DFT results

We ran HSE06 hybrid DFT on C14H14O7Zn (P21) and found that its theoretical smallest valence-to-conduction band separation at the same k-point is 3.59 eV and its theoretical SOC-corrected band gap is 3.59 eV.

We ran r2SCAN+rVV10 on K2SeI6 (I4/m) and found that its theoretical smallest valence-to-conduction band separation at the same k-point is 1.46 eV and its theoretical SOC-corrected band gap is 1.25 eV.